rock-salt LaAs (Fm-3m), (001) surface, 9.3 Å film
functional: PW91+SOC
electron affinity (EA): 3.61 eV

InGa2Sb3 (I-4m2), (100) surface, 8.8 Å film
functional: DFT (PBEsol)
electron affinity (EA): 4.04 eV

Cd1 S2 Zn1, (11-20) film, ≈8-Å-thick layer, indices in the ordered crystal's lattice basis
functional: WC
electron affinity (EA): 4.00 eV

monoclinic Ge2 Si3 (#12), (001) slab, H-terminated 5.4 Å slab
functional: DFT (r2SCAN)
electron affinity (EA): 3.01 eV

stishovite (silica), (001) slab, 8.1 Å thick film
functional: HSE06@PBE
electron affinity (EA): 3.87 eV
experimental value: SiO2 (amorphous): electron affinity = 0.9 eV (298 K)

Si2GeSn (R3m), (11-20) surface, 10.3 Å film, hydrogen-capped
functional: MS2
electron affinity (EA): 3.38 eV

hexagonal cadmium sulphide, (10-10) slab, 14.3 Å thick film
functional: revPBE+D3(BJ)
electron affinity (EA): 4.24 eV
experimental value: CdS (P63mc): electron affinity = 4.5 eV

monoclinic Se6 Sn2 Zr1 (#12), sheet, thickness of 2 layers
functional: PBE+D3(BJ)
electron affinity (EA): 5.58 eV